## MgZnO2 (Pmc21) with Mo on 12.5% of the Zn sites (2.6×10²¹ cm⁻³), ordered alloy, periodic array of neutral dopants, at the undoped r2SCAN lattice, site symmetry m, no spin-orbit coupling
LAK on r2SCAN geometries results
remark: not checked against measurements; the host is distorted throughout the cell; another form is close in energy, and other methods may prefer it; the valence band edge is ill-defined
average energy of the next-to-lowest majority-spin Mo d band within the conduction band, from the valence band edge: 5.64 eV
lowest energy of the second-lowest majority-spin Mo d-like level lying in the conduction band, measured from the valence-band maximum: 4.51 eV
top of the second-lowest majority-spin Mo d-derived conduction-band level, measured from the valence band maximum: 7.46 eV
occupation of the second-lowest Mo-d state within the conduction band (majority-spin channel): 0.0 %
Mo site projection of the second-lowest spin-majority Mo d-derived conduction-band state: 40 %